Simulation summary

crystal, symmetry, case, method, remark, surface energy [J m⁻²]
(0001)-oriented Ag4CuS2 surface, R-3m, 21.3 Å slab, LDA, doubtful: it includes the strain energy of another functional's geometry, 0.30
Rb2ReCl6, Fm-3m, "(111) surface, 17.2 Å film", MACE-MPA-0+D3(BJ) (machine-learned potential), not the ground state, 0.19